Computed values

Q: What does RPBE//rev-vdW-DF2 give for the reaction Ni(tmeda)(C2H5)Cl* → Ni(tmeda)(C2H4)Cl* + H* on Al-terminated NiAl(100) (tmeda: tetramethylethylenediamine) (remark: this method puts whole depositions too far uphill; a bond is so stretched that an adsorbate may be little more than its pieces; a pose with a barely broken bond is lower)?
A: The reaction energy at infinite separation of the adsorbed species is -0.84 eV.

Q: What does PBEsol on r2SCAN geometries give for Cr_i in cubic TiN in Fm-3m (remark: not checked against measurements)?
A: The dissolution energy of Cr, referenced to bulk Cr is 7.52 eV.

Task: estimate the r²SCAN result for an O atom (bonded to 4 In; 2.56 Å from the defect) at an O vacancy holding two H (charge +2; as one H on metal and a hydroxyl; the missing O was bonded to 4 In; nearest metals In at 1.9 Å, In at 2.0 Å, In at 2.4 Å, In at 2.6 Å and In at 3.3 Å) in amorphous In-Zn mixed oxide with a molar In-to-Zn ratio of 2:1 (remark: not checked against measurements; a learned potential made the glass; includes a lasting rearrangement of the glass; without the cell's charged background, about 0.2 eV higher per unit of positive charge; with the core hole its sign may differ).
Answer: initial-state oxygen 1s core-electron binding energy minus its mean value in the film without defects -0.11 eV and ΔEB(O 1s, initial state) with respect to the same site in the defect-free cell 0.37 eV

Task: estimate the PBEsol on HSE06 geometries result for Pt_Ga in GaAs (charge -2, spin 1/2, about Cs symmetry, nucleus: Ga with 4 As at 2.43 to 2.47 Å, 3.84 Å from the atom with the most spin, mean of 2 alike) (remark: the isotropic part lacks core polarization).
Answer: Fermi contact term for ⁶⁹Ga 118 MHz and ⁶⁹Ga anisotropic hyperfine parameter b (A∥ = a + 2b) 4.88 MHz

Task: estimate the RPBE on rescaled r2SCAN geometries result for a free-standing 0.68 nm thick (112) film of NbAs in I41md (6 atomic layers, unlike faces with the top one Nb-terminated, with 3.2 Cl atoms/nm² adsorbed in an ordered layer on the top face) (remark: not checked against measurements).
Answer: surface binding energy per adsorbed Cl atom with respect to ½ Cl2 (negative if favourable, not ZPE-corrected) -2.83 eV

Q: What does RPBE on r2SCAN geometries give for dissolved In in Pd2Si in P-62m (rich limits set by the pure elements or spontaneous vacancies, ignoring other compounds) (remark: the same calculation in r2SCAN missed its lab check; this route is in doubt)?
A: The equilibrium activation energy for diffusion by the Pd vacancy mechanism, relative to its most stable site (Pd-rich limit) is 4.97 eV and the equilibrium activation energy Q for diffusion via Pd vacancies in the Si-rich limit, measured from its lowest-energy site is 1.33 eV.

Q: What does ωB97M-V//r2SCAN+rVV10 give for the reaction O-H* + Ta(NMe2)5 → O-Ta(NMe2)4* + HNMe2 (first ligand exchange) on hydroxylated β-Ga2O3 substrate, (010) face, OH site density 5.8 nm^-2 (terminal) and 5.8 nm^-2 (bridging) (1.37 nm² cell) (remark: r2SCAN+rVV10 missed its lab check on barriers; other bonds change too; the path ends above the lowest product, and the step's own rise may be far lower)?
A: The Ea,overall incl. desorption (largest energy increase from any state to a later one) is 0.49 eV.

Task: estimate the HSE06 on r2SCAN geometries result for a Ga atom (bonded to 5 O; 2.84 Å from the defect) at interstitial H (charge -1; as H on metal; nearest metals Ga at 1.5 Å, Ga at 2.4 Å, Ga at 2.8 Å, Ga at 3.1 Å and Ga at 3.3 Å) in amorphous phase of In-Ga-Zn-O with 2:3:1 cation stoichiometry (remark: such values missed their lab check; a learned potential made the glass; usually not the lowest form at this charge; includes a lasting rearrangement of the glass).
Answer: gallium-71 quadrupolar coupling C_Q -23.7 MHz

Q: What does HSE06 + a hydrogenic model with r2SCAN's band mass give for Cu_Bi in rhombohedral Bi2Se3 (remark: spin-orbit coupling matters here, and is left out; less sure for a partly filled d or f shell; this method missed its lab check)?
A: The (−1/−2) double acceptor level above the valence band is 0.00 eV and the (−1/−2) double acceptor level below the conduction band is 0.84 eV.

Task: estimate the r²SCAN result for Co_Al in tetragonal ordered In0.5Al0.5P in P-4m2.
Answer: minimum Co–P interatomic distance in charge state +1 2.20 Å, Co dopant offset from the lattice site at q = +1 0.06 Å, minimum Co–P interatomic distance in charge state -1 2.33 Å, Co dopant offset from the lattice site at q = -1 0.00 Å, minimum Co–P interatomic distance in charge state -2 2.29 Å and Co dopant offset from the lattice site at q = -2 0.14 Å

Task: estimate the r²SCAN result for the substitutional-interstitial Ni-O pair (Ni on the Mo site) in cubic Mo in Im-3m (108-site supercell).
Answer: Ni–O interatomic distance (most energetically favourable geometry identified) 1.95 Å

Q: What does harmonic transition-state theory on r2SCAN+rVV10//rev-vdW-DF2 give for the surface dissociation step CHCCCH(ad) → 2 CHC(ad) on rhodium(100) (remark: the same calculation in rev-vdW-DF2 missed its lab check on barriers)?
A: The log10 of the rate constant of the forward reaction in s⁻¹ at 200 °C is 0.0, the log10 of the rate constant of the forward reaction in s⁻¹ at 300 °C is 2.4, the log10 of the rate constant of the forward reaction in s⁻¹ at 400 °C is 4.0, the 300 °C reverse rate constant per site at unit coverages, log10(k/s⁻¹) is -2.0 and the log10 of the reactive sticking probability at 300 °C is 0.0.

Task: estimate the PBEsol + Landauer transport result for Co substituting for Al at the Σ3 (112)[1-10] symmetric tilt grain boundary in L12 Al3Sc (0.61 solute atoms per nm²) (remark: the same calculation in r2SCAN missed its lab check on pure metals' clean boundaries; what a magnetic solute adds depends strongly on the functional; the functionals differ on the solute's moment; may not be converged; its magnetic state is unsure).
Answer: segregation-induced change in GB specific resistance 0.21 fΩ m², area-normalized resistance 1.94 fΩ m², electron reflection coefficient R (mean) 52.3 % and Landauer–Büttiker conductance per unit area 0.2692 ×10¹⁵ S/m²

Task: estimate the r2SCAN+rVV10//rev-vdW-DF2 result for the elementary step Co(CO)3(NO)* → Co(CO)2(NO)* + CO* over the Co/Si termination of CoSi(100) after deposition of 20.5 Co atoms per nm² (1.17 nm² cell) (remark: the same calculation in rev-vdW-DF2 missed its lab check on clean surfaces' barriers; the energy of spin polarization is rev-vdW-DF2's; an adsorbed state may be short-lived; it may split as it lands; the slab's lower magnetic state isn't used; the top lies below the separated reactants or products).
Answer: activation energy from the adsorbed reactant -0.03 eV

Q: What does HISS give for an O vacancy with added N near the interface of orthorhombic Hf0.5Zr0.5O2(100) on amorphous Al2O3 (0.7 Å into the amorphous Al2O3 from interface 1) (remark: one site in one model; a metastable level in HSE06; the same calculation in HSE06 missed its lab check)?
A: The ε(0/-1) − E_VBM (orthorhombic Hf0.5Zr0.5O2) is 3.19 eV.

Q: What does r²SCAN give for Co replacing Ge at a full screw dislocation in cubic Ge in Fd-3m (Burgers vector 1/2⟨110⟩, line along ⟨110⟩, core structure: glide set, reconstructed with a double period, one defect per 16.1 Å of line)?
A: The shortest interatomic distance to Co at the core in charge state -1 is 2.34 Å, the Löwdin charge on Co at the dislocation core in charge state -1 is 0.68 e, the Hirshfeld magnetic moment of Co at the dislocation core in charge state -1 is 1.66 μB, the separation between the most favourable binding site and the centre of the dislocation core in charge state -1 is 2.9 Å and the Voronoi excess volume, before segregation, of its most favourable core site at charge -1 is 5.4 %.

Task: estimate the optB86b-vdW on r2SCAN geometries result for Zr diffusing by the vacancy mechanism in tetragonal MoSi2 in I4/mmm (on Mo's site, paired with a vacancy of Mo, rich limits set by the pure elements or spontaneous vacancies, ignoring other compounds) (remark: the same calculation in r2SCAN missed its lab check; may not be converged with the cell's size; an upper bound; diffusion in real samples may be far faster).
Answer: diffusion activation energy at the equilibrium vacancy concentration under Mo-rich conditions 9.27 eV and diffusion activation energy at the equilibrium vacancy concentration under Si-rich conditions 7.89 eV

Q: What does GGA-PBEsol give for the band of the Hf-Cl stretch of Cl bonded to Hf (one mode per cell) at the reacting site after the step O-H* + O-HfCl3* → (O)2HfCl2* + HCl (earlier: HfCl4 binds at O-H and loses Cl as HCl) on amorphous InGaZnO4 with a surface OH density of 6.9 nm⁻² (1.2 nm² cell) (remark: such values missed their lab check in r2SCAN+rVV10; one small patch, and a learned potential made the glass; the product may have lower forms; less sure, as it couples to atoms that were held)?
A: The harmonic vibrational frequency is 339 cm-1.

Task: estimate the r²SCAN result for migration of the In interstitial in orthorhombic RhSi in Pnma (axes b < a < c).
Answer: Bader charge of In in the lowest-energy configuration 0.72 e, magnetic moment of In in the lowest-energy state 0 μB, relaxation volume in the lowest-energy state 23.5 Å3, shortest In–Rh interatomic distance in the most stable configuration 2.58 Å and shortest In–Si interatomic distance in the most stable configuration 2.74 Å

Task: estimate the r²SCAN result for VN in Fm-3m (in tension along [111], other stresses relaxed) (remark: in r2SCAN the structure is unstable, or nearly so, even before it's strained).
Answer: V-N bond length (most elongated bond of this type) under a tensile strain of 27.5% 2.168 Å, V-N bond length (most elongated bond of this type) under a tensile strain of 30% 2.184 Å, V-N bond length (most elongated bond of this type) under a tensile strain of 32.5% 2.200 Å, V-N bond length (most elongated bond of this type) under a tensile strain of 35% 2.219 Å, V-N bond length (most elongated bond of this type) under a tensile strain of 37.5% 2.238 Å and V-N bond length (most elongated bond of this type) under a tensile strain of 40% 2.257 Å

Q: What does r2SCAN ΔSCF on r2SCAN+rVV10 geometries give for a surface F atom (bonded to 2 Hf; 0.2 Å below the adsorbate-free surface's top heavy atom; one of 3 alike) beside intact adsorbed SiH(NMe2)3 on fluorinated (-111) face of monoclinic-phase HfO2 carrying 18.3 fluorine atoms per square nanometer (coverage 0.76 per nm²) (remark: its lab check passed, but had no case like this; the surface is metastable, as it has a lower form; a bond of the surface opens)?
A: The F 1s BE (vs. E_vac of the adsorbate-free surface, one-point calibration to experiment) is 692.85 eV.

Q: What does HSE give for C_i in monoclinic ZrO2 in P21/c (net spin 1 μB at charge -1 and 0 μB at charge -2, in a metastable form at charge -1) (remark: one charge is never the lowest (negative U); the host also self-traps holes; from an extrapolated curve; such barriers missed their lab check, and real ones can be far lower)?
A: The classical hole capture barrier at charge -2 from the configuration coordinate diagram is 1.30 eV.

Q: What does transition-state theory on r2SCAN+rVV10 with PBEsol's prefactor give for a single Bi adatom at a B step (with a triangular microfacet) of Pd(111) (remark: this method missed its lab check on barriers; the slab's magnetism may be an artefact; the prefactor is assumed, and may be tenfold off)?
A: The frequency per pathway of exchange descent at the step edge at 25 °C is 3e+09 s⁻¹, the frequency per pathway of exchange descent at the step edge at 100 °C is 1e+10 s⁻¹ and the frequency per pathway of exchange descent at the step edge at 250 °C is 4.3e+10 s⁻¹.

Task: estimate the GGA-PBEsol result for Al_i in α-quartz GeO2 in P3121 (in the lowest form on its migration path) (remark: a rival form or path lies close; not checked against measurements).
Answer: minimum principal component of the elastic dipole tensor, charge state +3, Fermi level at the valence band maximum (positive for expansion) -1.2 eV, intermediate principal double-force moment of the defect (elastic dipole, positive = expansive), charge +3, Fermi level at the top of the valence band -0.1 eV and elastic dipole tensor, max. principal value (q = +3, EF at VBM, > 0 for expansion) 3.1 eV